crystal  space group  system  functional  remark  segregation energy at the site closest to the fault plane (negative = bound) [eV]
Si  #227  Sn on Si's site at the intrinsic stacking fault on (111), charge 0  PBEsol on rescaled r2SCAN geometries (VASP)  not checked against measurements  -0.062